Calculated properties

WC predicts that Ta4Au (I4/m) has a calculated band gap of 0.00 eV. DFT (r2SCAN) gives CdSnSiO5 (C2/c) (at 8 GPa) a calculated band gap of 3.42 eV. DFT (PBEsol) predicts that BaLiP (P-6m2, No. 187) has a calculated band gap of 0.61 eV. DFT (PBEsol) predicts that ordered Ta0.5Nb0.5BiO5 (Amm2, No. 38) has a calculated band gap of 1.41 eV. hybrid DFT (HSE06) gives CdPbSn2Te4 (P2/m, No. 10) a calculated band gap of 0.00 eV. HISS gives Sc3CoNi2 (P4/mmm) a calculated band gap of 0.00 eV. LC-ωPBE gives In5Ga2As3Sb4 (R3m) a calculated band gap of 3.13 eV. hybrid DFT (HSE06) predicts that Fe3LaO9Sr2 (P-3m1, No. 164) has a calculated band gap of 0.00 eV.